| Formula | Symmetry | Theory | Result |
|---|---|---|---|
| V4GeSiC2 | P-6m2 | DFT (r2SCAN) | zz component of the Ge electric-field-gradient tensor in its principal axis system -17.4 ×10²¹ V/m²; (V_xx − V_yy)/V_zz at the Ge site 0.00; unsigned quadrupole coupling constant (QCC) of Ge 82.3 MHz; frequency of the uppermost Ge NQR line 13.7 MHz; zz component of the Si electric-field-gradient tensor in its principal axis system -6.55 ×10²¹ V/m²; (V_xx − V_yy)/V_zz at the Si site 0.00 |
| YPtGe | P-6m2 | DFT (r2SCAN) | unscreened Drude plasma energy 4.81 eV; lowest principal unscreened plasma frequency 4.18 eV; energy of the lowest-lying plasmon 13.26 eV; localised surface plasmon Q factor (−ε_1/ε_2) for 633 nm light 0.04; opaque-surface solar absorptance α_sol 47 %; VLT (10 nm film) 29 % |